Computed values

InP
functional: HSE06, with r²SCAN's spin-orbit correction
calculated absorber band gap in the cell: 1.34 eV
measured: band gap 1.34 eV (cubic, 293 K)

Ga2Ti5N3 in R-3m, (10-11) surface
functional: DFT-r2SCAN
surface energy σ: 2.0 J/m²

orthorhombic LaYO<sub>3</sub>
functional: DFT-HSE06
E (HSE06): 172 GPa
shear modulus μ: 66.1 GPa
modulus of volume elasticity: 144 GPa

AgZn<sub>2</sub>GaS<sub>4</sub> in #82
functional: r²SCAN+rVV10
magnetic moment per atom: 0.0 μB/atom

Mn3Al2Ge3O12 in Ia-3d
functional: r²SCAN+U
calculated density: 4.96 g/cm^3
energy relative to competing phases: -13 meV atom⁻¹
measured: density 4.95 g/cm³ (garnet, experimental density)

C<sub>18</sub>H<sub>10</sub>O<sub>3</sub>NSF<sub>5</sub> in #4
functional: HSE06+D3
magnetic moment per atom: 0.0 μB/atom

Ca<sub>6</sub>NbO<sub>8</sub> in #225, bands: r2scan
functional: DFT-r2SCAN
bandwidth W of the frontier d states: 0.75 eV
dominant hopping parameter t for the frontier d bands: 0.073 eV
energy spread of the frontier d-orbital levels: 0.00 eV

MnGaB in #65
functional: DFT-r2SCAN
bulk modulus B<sub>0</sub>: 123 GPa

BiInTe in #11
functional: r²SCAN+rVV10
magnetic moment per atom: 0.0 μB/atom

BaThP2O8 in #15
functional: r²SCAN0
atomic volume: 13 Å³/atom

NbRh4In3 in I4/mmm
functional: DFT-r2SCAN
magnetic moment per atom: 0.0 μB/atom

LuAs3O9 in Cc
functional: r²SCAN+rVV10
magnetic moment per atom: 0.0 μB/atom

ScTi<sub>2</sub>Al<sub>5</sub> in #139
functional: DFT-r2SCAN
bulk modulus B<sub>0</sub>: 105 GPa

Fe<sub>7</sub>Co<sub>2</sub> in #164
functional: DFT-r2SCAN
maximum local magnetic moment: 2.89 μB
saturation magnetization: 2.49 T
absolute DOS spin polarization at E<sub>F</sub>: 23 %
magnetic energy difference ΔE = E<sub>other</sub> − E<sub>FM</sub> (lowest-energy other order): 150 meV per magnetic atom

CoAsS in Pmn21, (110) surface, no spin
functional: DFT-r2SCAN
surface energy σ: 0.9 J/m²

perovskite KZnF3 in Pm-3m
functional: DFT-r2SCAN
shear modulus μ: 40 GPa
modulus of elasticity: 103 GPa
measured: shear modulus 39.2 GPa (cubic perovskite, 295 K, Hill average of measured single-crystal elastic constants, ultrasonic pulse)